m-hafnium oxide, H interstitial complexed with the H interstitial (Hᵢ–Hᵢ), net spin 1 μB at charge -1 and 0 μB at charge -2, in a metastable form at charge -2; HISS (remark: one charge is never the lowest (negative U); the pair isn't bound at some charges; one vibration describes it poorly; such barriers missed their lab check, and real ones can be far lower); classical electron-capture energy barrier from the crossing of the configuration-coordinate curves, initial charge -1 0.05 eV; activation barrier for capture of an electron at charge -1, Marcus model 0.02 eV